Calculated properties

| Crystal | System | Method | Remark | Result |
|---|---|---|---|---|
| interstitial H2O (molecular or as 2 OH) in low-density amorphous InGaZnO4 (ρ = 5.24 g/cm³) | at a site beside a void where it rests at charge 0 as two hydroxyls, with O bonded to Zn at 2.04 Å, In at 2.21 Å, Zn at 2.27 Å, and O bonded to Zn at 1.98 Å, In at 2.15 Å, Fermi level at the conduction band minimum, against water vapour | HSE06 (relaxed in HSE06) | a learned potential made the glass; not checked against measurements, and a related check on crystals missed; without dispersion; one site in one model | formation energy of the defect in the 0 charge state -1.22 eV |
| atomic Si adsorbed on Si-terminated hexagonal MoSi2(10-11) | - | r2SCAN+rVV10//rev-vdW-DF2 | the same calculation in rev-vdW-DF2 missed its lab check | reaction energy of formation from gaseous SiH4 and gaseous H2 -0.62 eV |
| surface-bound Ni(CH3NC(CH2)NCH3) on NiSi2 (111), Si-terminated | - | rev-vdW-DF2 | this method missed its lab check; some starts fell apart, so it may be short-lived | formation energy relative to Ni(s), CH4(g), NH3(g) and H2(g) 3.57 eV |
| Ru(dmbd)(CO) adsorbed on Ru(0001) | dmbd: 2,3-dimethylbutadiene | r2SCAN+rVV10//rev-vdW-DF2 | the same calculation in rev-vdW-DF2 missed its lab check | formation energy relative to Ru(s), CH4(g), H2O(g) and H2(g) 5.99 eV |
| Ta(CH3)Cl surface species on an Al3Ta(110) slab with aluminum termination | - | r2SCAN+rVV10//rev-vdW-DF2 | the same calculation in rev-vdW-DF2 missed its lab check | formation energy relative to Ta(s), CH4(g), HCl(g) and H2(g) -0.25 eV |
| surface-bound Ti(HN(CH3)2)(NH2) on TiN(100) with mixed nitrogen–titanium termination | - | r2SCAN+rVV10//rev-vdW-DF2 | the same calculation in rev-vdW-DF2 missed its lab check | formation energy relative to Ti(s), CH4(g), NH3(g) and H2(g) 0.98 eV |
| one N atom replacing one O atom in amorphous In-Ga-Zn oxide (In:Ga:Zn atomic ratio 1:1:4) | O site originally coordinated by two Zn (1.90, 1.91 Å) and one In (2.07 Å), Fermi level at the CBM, referenced to ½N2 and ½O2 | HSE06 (relaxed in HSE06) | a learned potential made the glass; not checked against measurements, and a related check on crystals missed; one site in one model; may include the glass's own relaxation | formation energy of the defect in the 0 charge state 4.43 eV; formation energy of the defect in the -1 charge state 3.68 eV |
| F interstitial in amorphous In-Zn-O (In:Zn = 1:3) | site occupied as fluoride at defect charge -1, F shared by two Zn cations 2.06 and 2.10 Å away, electron chemical potential at the CBM, ½F2 reference state | HISS | a learned potential made the glass; not checked against measurements; one site in one model | formation energy of the defect in the -1 charge state -3.12 eV |